Simulation summary

amorphous oxide of Ga and Zn in the atomic ratio 1:5, Zn atom (bonded to 4 O; 3.44 Å from the defect) at an O vacancy holding one H (charge -1; as H on metal; the missing O was bonded to 4 Zn; nearest metals Zn at 1.4 Å, Zn at 1.6 Å, Zn at 1.8 Å, Zn at 2.2 Å and Zn at 3.6 Å); LAK on r²SCAN geometries (remark: such values missed their lab check; a learned potential made the glass; metals trap two of the electrons, and in HSE06 such forms are almost never as stable as charge +1); ⁶⁷Zn quadrupolar coupling constant C_Q: -13.7 MHz